Simulation summary

Q: What does rev-vdW-DF2 give for AlCl3 adsorbed on Al-terminated RuAl(100) precovered with 1.9 dmbd per nm² (1.61 nm² cell, dmbd: 2,3-dimethylbutadiene)?
A: The shortest bond from adsorbate Al to surface Ru is 2.48 Å, the shortest bond from adsorbate Al to surface Al is 2.67 Å, the shortest bond from adsorbate Cl to surface Al is 2.41 Å and the longest Al-Cl bond length within the adsorbate is 2.32 Å.

Q: What does rev-vdW-DF2 give for Al(CH3)3 adsorbed on Ru(10-15) precovered with 7.4 CH3 per nm² (1.35 nm² cell) (remark: a bond is so stretched that an adsorbate may be little more than its pieces; the layer rearranges into a higher form than its reference, and a lower one may exist; an adsorbed state may be short-lived)?
A: The shortest bond from adsorbate Al to surface Ru is 2.54 Å, the shortest bond from adsorbate C to surface Ru is 2.17 Å and the longest Al-C bond length within the adsorbate is 2.36 Å.